Boltzmann equation in r2SCAN+rVV10 predicts that GeSi2Se6 in C2/c has a share of the lattice thermal conductivity that is tunnelling between modes at 300 K by the Boltzmann equation in r2SCAN of 7.69 %, a ratio of the best direction's lattice thermal conductivity to the worst's at 300 K by the Boltzmann equation in r2SCAN of 1.36, a lattice thermal conductivity in its worst direction at 300 K by the Boltzmann equation in r2SCAN of 1.56 W/(m K), a mean width of the phonons, as a share of their frequency, at 300 K by the Boltzmann equation in r2SCAN of 1.47 % and a mean lattice thermal conductivity at 300 K by the Boltzmann equation in r2SCAN of 1.79 W/(m K). Boltzmann equation in r2SCAN predicts that Zr3GeO8 in I-42m has a share of the lattice thermal conductivity that is tunnelling between modes at 300 K by the Boltzmann equation in r2SCAN of 10.89 %, a ratio of the best direction's lattice thermal conductivity to the worst's at 300 K by the Boltzmann equation in r2SCAN of 1.26, a lattice thermal conductivity in its worst direction at 300 K by the Boltzmann equation in r2SCAN of 3.91 W/(m K), a mean width of the phonons, as a share of their frequency, at 300 K by the Boltzmann equation in r2SCAN of 2.33 %, a mean lattice thermal conductivity at 300 K by the Boltzmann equation in r2SCAN of 4.58 W/(m K) and a mean lattice thermal conductivity in r2SCAN at 300 K in grains of 20 nm of 2.88 W/(m K). Boltzmann equation in r2SCAN+rVV10 gives NbSe2Br2 in P-1 a share of the lattice thermal conductivity that is tunnelling between modes at 300 K by the Boltzmann equation in r2SCAN of 1.92 %, a ratio of the best direction's lattice thermal conductivity to the worst's at 300 K by the Boltzmann equation in r2SCAN of 6.87, a lattice thermal conductivity in its worst direction at 300 K by the Boltzmann equation in r2SCAN of 0.89 W/(m K), a mean width of the phonons, as a share of their frequency, at 300 K by the Boltzmann equation in r2SCAN of 1.47 % and a mean lattice thermal conductivity at 300 K by the Boltzmann equation in r2SCAN of 3.62 W/(m K). Boltzmann equation in r2SCAN gives hafnium germanate in I4_1/a a share of the lattice thermal conductivity that is tunnelling between modes at 300 K by the Boltzmann equation in r2SCAN of 2.99 %, a ratio of the best direction's lattice thermal conductivity to the worst's at 300 K by the Boltzmann equation in r2SCAN of 1.42, a lattice thermal conductivity in its worst direction at 300 K by the Boltzmann equation in r2SCAN of 9.72 W/(m K), a mean width of the phonons, as a share of their frequency, at 300 K by the Boltzmann equation in r2SCAN of 1.08 %, a mean lattice thermal conductivity at 300 K by the Boltzmann equation in r2SCAN of 12.45 W/(m K) and a mean lattice thermal conductivity in r2SCAN at 300 K in grains of 20 nm of 4.73 W/(m K). Boltzmann equation in r2SCAN predicts that SrCu2O2 in I4_1/amd has a share of the lattice thermal conductivity that is tunnelling between modes at 300 K by the Boltzmann equation in r2SCAN of 13.45 %, a ratio of the best direction's lattice thermal conductivity to the worst's at 300 K by the Boltzmann equation in r2SCAN of 1.09, a lattice thermal conductivity in r2SCAN at 300 K in the worst direction of 2.43 W/(m K), a mean width of the phonons, as a share of their frequency, at 300 K by the Boltzmann equation in r2SCAN of 5.60 % and a mean lattice thermal conductivity at 300 K by the Boltzmann equation in r2SCAN of 2.50 W/(m K). Boltzmann equation in r2SCAN predicts that CuCd2GaSe4 in I-42m has a share of the lattice thermal conductivity that is tunnelling between modes at 300 K by the Boltzmann equation in r2SCAN of 3.34 %, a ratio of the best direction's lattice thermal conductivity to the worst's at 300 K by the Boltzmann equation in r2SCAN of 1.07, a lattice thermal conductivity in its worst direction at 300 K by the Boltzmann equation in r2SCAN of 3.57 W/(m K), a mean width of the phonons, as a share of their frequency, at 300 K by the Boltzmann equation in r2SCAN of 3.02 % and a mean lattice thermal conductivity in r2SCAN at 300 K of 3.73 W/(m K). Boltzmann equation in r2SCAN+rVV10 gives YBi3S6 in P2_1/m a share of the lattice thermal conductivity that is tunnelling between modes at 300 K by the Boltzmann equation in r2SCAN of 15.71 %, a ratio of the best direction's lattice thermal conductivity to the worst's at 300 K by the Boltzmann equation in r2SCAN of 3.25, a lattice thermal conductivity in its worst direction at 300 K by the Boltzmann equation in r2SCAN of 0.85 W/(m K), a mean width of the phonons, as a share of their frequency, at 300 K by the Boltzmann equation in r2SCAN of 3.14 % and a mean lattice thermal conductivity in r2SCAN with dispersion forces at 300 K of 1.61 W/(m K). Boltzmann equation in r2SCAN gives MgGa2SnN4 in I-42m a share of the lattice thermal conductivity that is tunnelling between modes at 300 K by the Boltzmann equation in r2SCAN of 0.22 %, a ratio of the best direction's lattice thermal conductivity to the worst's at 300 K by the Boltzmann equation in r2SCAN of 1.03, a lattice thermal conductivity in its worst direction at 300 K by the Boltzmann equation in r2SCAN of 65.85 W/(m K), a mean width of the phonons, as a share of their frequency, at 300 K by the Boltzmann equation in r2SCAN of 0.41 % and a mean lattice thermal conductivity in r2SCAN at 300 K of 66.6 W/(m K).